First-principles data

We ran HSE06 hybrid DFT on Ba2YOsO6 [Fm-3m] (remark: not the ground state) and found that its calculated largest gap near EF is 1.792 eV and its calculated energy gap between occupied and unoccupied states is 1.792 eV.
We ran r2SCAN meta-GGA on magnesium orthogermanate (Mg2GeO4) [#148] and found that its static dielectric constant ε0 is 5.8.